DFT results

formula, theory, Ti-H distance (new bond in the first product) [Å], Ti-H Mayer bond order (new bond in the first product), Hirshfeld charge on the Ti in the first product [e], Al-I distance (new bond in the second product) [Å], Al-I Mayer bond order (new bond in the second product), Hirshfeld charge on the Al in the second product [e]
the gas-phase ligand exchange TiHI3 + AlH3 → TiH2I2 + AlH2I, ωB97X-D3(BJ), 1.67, 0.98, 0.34, 2.45, 1.20, 0.46